compound  symmetry  system  functional  remark  E<sub>f</sub> [eV]
Re<sub>3</sub>SnS<sub>4</sub>Te<sub>4</sub>  R3m  neutral Sn<sub>Te</sub> center (next to 2 Re and 1 Sn), 24-atom simulation cell, with respect to the elemental phases  DFT (LDA)  doubtful: it includes the strain energy of another functional's geometry  0.81
MgZrAuAg  F-43m  neutral Zr<sub>Mg</sub> center, 32-atom simulation cell, with respect to the elemental phases  DFT (r2SCAN)  -  1.10
Nb3Mo  P4/mmm  neutral Mo vacancy, 32-atom cell, Mo-rich  DFT-PBEsol  -  3.21
Sr<sub>3</sub>Ca<sub>4</sub>Zn  P4/mmm  neutral Ca<sub>Sr</sub> center (site 1 of 2), 32-atom simulation cell, with respect to the elemental phases  PET-MAD-S 1.6 (machine-learned potential)  -  -0.02
V  Pm-3n  neutral Vac<sub>V</sub> center (12-fold site), 32-atom simulation cell, with respect to the elemental phases  DFT-PBEsol  -  2.57
2H delafossite CuGaO<sub>2</sub>  -  neutral V<sub>Cu</sub> center, 32-atom simulation cell, with respect to the elemental phases  DFT (LDA)  doubtful: it includes the strain energy of another functional's geometry  1.36
TiCu<sub>9</sub>In<sub>2</sub>  C2/m  neutral Ti<sub>In</sub> center, 36-atom simulation cell, with respect to the elemental phases  DFT (r2SCAN)  -  -0.40
HfSnPtS<sub>6</sub>  P3m1  neutral V<sub>S</sub> center (site 1 of 6), 36-atom simulation cell, with respect to the elemental phases  mBEEF  doubtful: it includes the strain energy of another functional's geometry  2.12
Mg3La4Zn  P4/mmm  neutral La vacancy (14-fold site), 32-atom cell, from the pure elements  PET-OMat-S (machine-learned potential)  -  1.72
ordered In<sub>0.75</sub>Al<sub>0.25</sub>As  Cm  neutral In<sub>As</sub> center (site 4 of 8), 48-atom simulation cell, with respect to the elemental phases  DFT (r2SCAN)  -  2.38
Cs<sub>2</sub>Zn<sub>3</sub>S<sub>4</sub>  Ibam  neutral V<sub>S</sub> center, 36-atom simulation cell, with respect to the elemental phases  DFT (LDA)  doubtful: it includes the strain energy of another functional's geometry  3.60
Zr4NbCN4  Cm  neutral N interstitial, 30-atom cell, from the pure elements  DFT-PBEsol  -  2.43
CsRb<sub>2</sub>Ag<sub>3</sub>As<sub>2</sub>  R-3m  neutral Rb<sub>Cs</sub> center, 32-atom simulation cell, with respect to the elemental phases  DFT-PBEsol  -  0.17
Ti<sub>2</sub>Ir<sub>6</sub>B  Fm-3m  neutral V<sub>B</sub> center, 36-atom simulation cell, with respect to the elemental phases  OFR2  doubtful: it includes the strain energy of another functional's geometry  0.17
RhCo6Ni2Al3  Fmmm  neutral Al vacancy (next to 8 Co, 3 Ni and 1 Rh), 36-atom cell, from the pure elements  DFT-PBEsol  doubtful: it relaxed to a cell whose proportions differ from the given one's by over 8%  3.27
Ta<sub>4</sub>AuSiC<sub>2</sub>  P-6m2  neutral V<sub>Au</sub> center, 32-atom simulation cell, with respect to the elemental phases  SCAN  doubtful: it includes the strain energy of another functional's geometry  2.54
CdZnSnSe<sub>4</sub>  I-4  neutral O<sub>i</sub> center, 35-atom simulation cell, with respect to the elemental phases  PBEsol+D3(BJ)  doubtful: it includes the strain energy of another functional's geometry  -0.28
Rb2ScInCl6  R-3  neutral Rb vacancy, 30-atom cell, from the pure elements  hybrid DFT (HSE06)  -  4.15
Sr<sub>2</sub>FeNiO<sub>6</sub>  Fm-3m  neutral V<sub>Ni</sub> center, 40-atom simulation cell, with respect to the elemental phases  DFT-PBEsol  -  4.46
ordered WS<sub>0.25</sub>Te<sub>1.75</sub>  Pm  neutral S<sub>Te</sub> center (site 5 of 7), 24-atom simulation cell, with respect to the elemental phases  hybrid DFT (HSE06)  doubtful: it includes the strain energy of another functional's geometry  -1.02
Ca5CoO6  C2/m  neutral Ca vacancy (site 1 of 3), 36-atom cell, from the pure elements  DFT (LDA)  doubtful: it includes the strain energy of another functional's geometry  5.36
CaYRhPd  F-43m  neutral Pd<sub>Ca</sub> center, 32-atom simulation cell, with respect to the elemental phases  DFT (r2SCAN)  -  0.77
RuAgSn<sub>4</sub>  Fmmm  neutral Ag<sub>Ru</sub> center, 24-atom simulation cell, with respect to the elemental phases  revTPSS  doubtful: it includes the strain energy of another functional's geometry  1.03
MoNi<sub>3</sub>  P6<sub>3</sub>/mmc  neutral V<sub>Mo</sub> center, Ni-rich case, periodic cell with 24 atoms  vdW-DF-C09  doubtful: it includes the strain energy of another functional's geometry  1.43
Au<sub>4</sub>Ag<sub>7</sub>  P-6m2  neutral V<sub>Au</sub> center (11-fold site), Au-rich case, periodic cell with 33 atoms  hybrid DFT (HSE06)  doubtful: it includes the strain energy of another functional's geometry  0.52
TaSnS2Se2  P-3m1  neutral Ta vacancy, 24-atom cell, from the pure elements  rev-vdW-DF2  -  3.21
Cd<sub>3</sub>ZnSe<sub>2</sub>Te<sub>2</sub>  Pm  neutral V<sub>Cd</sub> center (site 3 of 3), 32-atom simulation cell, with respect to the elemental phases  DFT (r2SCAN)  -  2.94
Ga6Te3Se2S  Cm  neutral S-on-Se antisite (site 1 of 2), 36-atom cell, from the pure elements  SevenNet-0+D3(BJ) (machine-learned potential)  -  -0.27
Cu<sub>3</sub>TeS<sub>3</sub>F  R3m  neutral Cu<sub>S</sub> center, 32-atom simulation cell, with respect to the elemental phases  DFT (r2SCAN)  doubtful: it includes the strain energy of another functional's geometry  1.73
NbRuCoNi  Pmmm  neutral V<sub>Nb</sub> center, 32-atom simulation cell, with respect to the elemental phases  DFT (r2SCAN)  doubtful: it includes the strain energy of another functional's geometry  3.48
GaAlNSb  Cc  neutral V<sub>N</sub> center, 40-atom simulation cell, with respect to the elemental phases  DFT (r2SCAN)  -  2.20
Au<sub>2</sub>AgIn<sub>2</sub>Sn  P-4m2  neutral In<sub>Ag</sub> center, 24-atom simulation cell, with respect to the elemental phases  r²SCAN+SOC  doubtful  -0.93